First-principles data

With PBEsol, we obtain for Cr6AgSe8 (R-3) a K0 of 73 GPa. Calculations on MgF2 (Cmce) with HSE06 yield a calculated energy band gap of 9.16 eV. Experimentally, MgF2 (P42/mnm) has a band gap of 12.0 eV. With PET-OMat-S (machine-learned potential), we obtain for TiPd6Ge6 (P6/mmm) a ΔEf of -0.32 eV/atom. With OFR2, we obtain for Nb4V2Mo3 (P-3m1) (+2% (0001) biaxial strain, out-of-plane dimension fixed) a density of electronic states g(E) within roughly 0.2 eV on either side of the Fermi level of 1.115 states/eV per atom. With HISS, we obtain for TiSnTaSe6 (P3m1) a calculated energy band gap of 0.00 eV. With revM06, we obtain for BaAuBi (P6_3/mmc) a calculated energy band gap of 0.88 eV. With EAM (force field), we obtain for Ni4Al (I4/m) (remark: without LO-TO splitting) a maximum zone-center phonon frequency (no LO-TO splitting) of 326 cm⁻¹. With Stillinger-Weber (force field), we obtain for ordered Cd0.5Zn0.5S (P-4m2) (under biaxial strain of -0.8% in the (110) plane) an average volume per atom of 22.0 A^3/atom. Calculations on CsHI2 (I4/mcm) with SevenNet-0 (machine-learned potential) yield a ΔEf of -0.90 eV/atom. Calculations on cubic CsPbBr3 (+1% [110] uniaxial strain, lateral dimensions fixed) with LDA yield a calculated direct gap Eg,dir of 1.162 eV. Calculations on NbIrAgAl (P4_2/mmc) with PBEsol yield a density of electronic states g(E) within roughly 0.2 eV on either side of the Fermi level of 0.573 states/eV per atom. Calculations on Cd4Sb2Se (I4/mmm) (keeping the Cd4Sb2S lattice) with WC yield a density of electronic states g(E) within roughly 0.2 eV on either side of the Fermi level of 0.449 states/eV per atom.